With r2SCAN on r2SCAN+rVV10 geometries, we obtain for a C atom (bonded to 2 H, C and Si) of intact adsorbed Si(nPr)Cl3 on pristine TiN (100) facet (adsorbed at an areal density of 0.86/nm²) (remark: at best metastable, as a reacted form is lower; a bond of the surface opens) a Bader charge of C (ground state) of -0.66 e.

Calculations on Sb-doped tetragonal (P42/nmc) Hf₀.₅Zr₀.₅O₂ with Sb on 18.8% of cation sites and compensating vacancies on 4.69% of O sites (fully relaxed Hf₁₃Zr₁₃Sb₆O₆₁ supercell, one special quasi-random structure) with LDA (remark: not checked against measurements; the tetragonal cell is distorted, and is tetragonal only on average; the cell is held, and may deform if free) yield a mean optical permittivity of 5.78.

Calculations on an O atom (of a hydroxyl; neighbours Ga at 1.88 Å (which has 4 O), Zn at 1.97 Å (4 O), Zn at 2.39 Å (5 O); H at 0.981 Å; 0.98 Å from the defect) at interstitial H (charge +1; as a hydroxyl; nearest metals Ga at 2.3 Å, Zn at 2.4 Å, Zn at 2.7 Å, Zn at 2.7 Å and Ga at 3.2 Å) in amorphous 1:3:2 indium-gallium-zinc oxide (1 eV broadening applied, energy calibrant: measured ZnO peak) with r2SCAN with a full core hole (remark: such values missed their lab check; a learned potential made the glass) yield an onset of the O K-edge absorption (where the cross-section reaches 0.25 Mb) of 534.36 eV, a centroid of the O K-edge absorption (over 528 to 548 eV) of 539.50 eV, a peak energy of the O K-edge absorption (1st of 2 peaks) of 537.4 eV and a peak energy of the O K-edge absorption (2nd of 2 peaks) of 543.7 eV.

Calculations on the reaction GeH2(g) + H* → GeH3* (insertion in a surface bond) at a surface Si atom on H-covered Si(110) (1.25 nm² cell) with HSE06-D3(BJ)//r2SCAN+rVV10 (remark: not checked against measurements) yield an activation barrier (from the adsorbed state) of 0.21 eV, a transition-state energy (relative to the separated reactants) of -0.75 eV and a reverse barrier of 1.49 eV.